DFT results

- LiRhS$_2$ (No. 227): r2SCANh (remark: the crystal is unstable) hydrolysis energy (forming H$_2$S) -0.12 eV per H₂O